At the r2SCAN+rVV10 level, the etch step (*O)SiF3 + CHF3(g) → *OCHF2 + SiF4(g) (CHF3 breaking the last Si-O back bond; once the site has reacted with 2 HF) on amorphous SiO₂ surface bearing 4.1 OH per square nanometer (initial d(Si-F) = 1.56, 1.57, 1.57 Å and d(Si-O) = 1.60 Å at the reacting Si, 1.60 Å bond broken, cell area 1.45 nm²) (remark: not checked against measurements; one patch of a glass that a learned potential made; one site of one small amorphous model; the surface is metastable, as it has a lower form) shows an adsorption energy of the pre-reaction complex (negative if exothermic) of -0.37 eV, a reaction energy ΔEr (free reactants → free products) of 0.21 eV, a reaction energy ΔE at the most favourable site found (isolated reactants to isolated products) of -0.10 eV and a ΔE_rxn from isolated reactants to adsorbed products (before desorption) of -0.19 eV.